Computed values

formula & system & functional & remark & result \\
\hline
In-Ga-Zn oxide (amorphous, 1:1:2 metal atomic ratio) & Zn atom (bonded to 4 O at 1.92 to 2.09 Å), melt-quench model no. 5, without defects & LAK on r2SCAN geometries & such values missed their lab check; a learned potential made the glass; the sign means little, as η is near 1 & ⁶⁷Zn quadrupole coupling constant (C_Q) -14.3 MHz \\
dissociation of adsorbed Ru(acac)3 into adsorbed Ru(acac)2 and adsorbed acac on Ru(0001) & acac: acetylacetonate & harmonic transition-state theory on r2SCAN+rVV10//rev-vdW-DF2 & the same calculation in rev-vdW-DF2 missed its lab check on barriers; an adsorbed state has a lower form, perhaps behind a barrier; DFT didn't follow the whole path & log10 of the rate constant of the forward reaction in s⁻¹ at 200 °C 8.3; log10 of the rate constant of the forward reaction in s⁻¹ at 300 °C 9.0; log10 of the rate constant of the forward reaction in s⁻¹ at 400 °C 9.6 \\
wurtzite AlN co-doped with B (12.5% of cation sites) and La (12.5% of cation sites) & stress-free, Al$_{36}$B$_{6}$La$_{6}$N$_{48}$ SQS supercell, one configuration & r2SCAN+rVV10 & - & mean Bader net atomic charge on aluminum 2.49 e; mean Bader net atomic charge on lanthanum 1.83 e; mean Bader net atomic charge on boron 2.26 e; mean Bader net atomic charge on nitrogen -2.38 e \\
clean monoclinic HfO$_{2}$($\bar{1}$11) surface & Cl atom (bonded to Si; Cl-Si 2.11 Å) of intact adsorbed SiCl4, surface coverage 0.76 nm⁻² & PBEsol ΔSCF on r2SCAN+rVV10 geometries & not checked against measurements; at best metastable, as a reacted form is lower & Cl 2p3/2 CLS vs. Si-bonded Cl in gas-phase SiCl$_{4}$ -2.44 eV \\
NH$_{3}$ adsorbed on the amorphous InGaZnO$_{4}$ surface carrying 6.9 OH per square nanometre & not dissociated, surface concentration 0.86E14 cm-2 & rev-vdW-DF2//r2SCAN+rVV10 & not checked against measurements; one small patch, and a learned potential made the glass; the surface is metastable, as it has a lower form & adsorption energy, defined as E(adsorbate/surface) − E(surface) − E(free adsorbate) -0.90 eV \\
Si(100)-2×1:H, with a single H on every dimer atom & bis(2,4-dimethylpentadienyl)ruthenium adsorbed, lateral cell area: 1.18 nm² & r2SCAN+rVV10 & crowded by its periodic images & interatomic distance of the closest molecule–surface hydrogen–hydrogen pair 2.23 Å \\
SiH$_{2}$ on Pt(111) & - & rev-vdW-DF2 & - & Bader charge on the adsorbate (net) 1.03 e; work function change upon adsorption at one adsorbate per 1.29 nm² -0.23 eV; highest unscaled harmonic adsorbate frequency ω$_{max}$ 2107 cm-1 \\
substitutional indium impurity on a host site 2.3 Å below the stepped (321) face of molybdenum & - & RPBE on rescaled rev-vdW-DF2 geometries & the same calculation in rev-vdW-DF2 missed its lab check on pure metals & substitution energy of In for Mo (In referenced to gas-phase InH$_{3}$ minus 3/2 H$_{2}$, Mo to solid Mo) -0.33 eV; solute segregation energy (zero at the corresponding site 4.0 Å deep, negative where this site is more stable) 0.25 eV \\
neutral Ar atom interacting with a neutral Sc atom in vacuum & lowest-energy state found, classical scattering from the repulsive branch, Sc incident on Ar at rest, as a function of laboratory energy & scalar-relativistic r2SCAN & not checked against measurements & nuclear stopping power per unit atomic number density at 213 eV 379 eV Å²; nuclear stopping power per unit atomic number density at 638 eV 636 eV Å²; nuclear stopping power per unit atomic number density at 2125 eV 993 eV Å²; nuclear stopping power per unit atomic number density at 6376 eV 1310 eV Å² \\
CH$_{3}$N(CH)CH* → CH$_{3}$NCH* + CH* on Al/Ir-terminated IrAl(110) & - & harmonic transition-state theory on optB88-vdW//rev-vdW-DF2 & the same calculation in rev-vdW-DF2 missed its lab check on barriers & log10 of the rate constant of the forward reaction in s⁻¹ at 200 °C -2.4; log10 of the rate constant of the forward reaction in s⁻¹ at 300 °C 0.3; log10 of the rate constant of the forward reaction in s⁻¹ at 400 °C 2.1; log10 of the reverse reaction rate per site in s⁻¹ at unit coverages and 300 °C 3.1 \\
clean Rh(111) & surface Rh atom (bonded to 9 Rh, and to Br of the adsorbate; level with the adsorbate-free surface's top heavy atom; one of 3 alike) beside adsorbed atomic Br, surface coverage 1.01 nm⁻² & RPBE ΔSCF on r2SCAN+rVV10 geometries & - & Rh 3d5/2 XPS peak position on a Fermi-referenced binding-energy scale calibrated with one measured line 306.87 eV; Rh 3d5/2 relative binding energy (substrate line set to zero) -0.35 eV \\
low quartz (SiO$_{2}$) & B substitutional on Si paired with an As substitutional on Si, energetically preferred configuration in each charge state & HSE06 hybrid DFT & the supercell may bias an open shell's anisotropy; not checked against measurements & lowest of the three principal elastic dipole components, charge +1, Fermi level pinned to the VBM (positive = lattice dilation) -6.6 eV; elastic dipole P$_{mid}$ (intermediate eigenvalue, positive for outward expansion of the crystal), charge +1, E$_{F}$ = VBM -4.3 eV; largest eigenvalue of the defect force-dipole tensor at charge +1, with the Fermi level at the valence band edge (positive when the defect expands the lattice) -3.6 eV \\